{"compound": "CaPtPb2O6", "space_group": "Cmmm", "system": "at 7.5 GPa", "method": "DFT (PBEsol)", "remark": "without LO-TO splitting", "highest zone-center phonon [cm-1]": 651}
{"compound": "BaIrNiAu", "space_group": "R3m", "method": "rMS-RPBEl", "formation energy [eV/atom]": -0.11}
{"compound": "Al4PAsSb2", "space_group": "R3m", "method": "DFT (r2SCAN)", "remark": "without LO-TO splitting", "highest zone-center phonon [cm-1]": 424}
{"compound": "MgIn2Cl4", "space_group": "C2/m", "method": "optPBE-vdW", "formation energy [eV/atom]": -1.51}